Calculations on tetragonal Nb5Mn4Cu (P4/mmm, #123) with MACE-MPA-0 (machine-learned potential) yield an incompressibility of 188 GPa.
With PET-OMat-S (machine-learned potential), we obtain for NaLuSe2 (R-3m) (on the lattice of NaGdSe2) an incompressibility of 30 GPa.
Calculations on cubic La3RuPb (Pm-3m, #221) (on the lattice of La3RuSn) with PET-OMAD-S (machine-learned potential) yield an incompressibility of 53 GPa.
With HSE12s, we obtain for tetragonal TaZnAl2 (P4/mmm, #123) an incompressibility of 136 GPa.
With PET-OMat-S (machine-learned potential), we obtain for rhombohedral Ti5Pt4NiGe5 (R3m, #160) an incompressibility of 151 GPa.
Calculations on Heusler FeCo2In with SevenNet-0 (machine-learned potential) yield an incompressibility of 197 GPa.
With SevenNet-0 (machine-learned potential), we obtain for trigonal HfZr3Pb2As2 (P3m1, #156) (on the lattice of HfZr3Sb2As2) an incompressibility of 114 GPa.
Calculations on trigonal Ti3SbO2 (P-3m1, #164) with HISS yield an incompressibility of 183 GPa.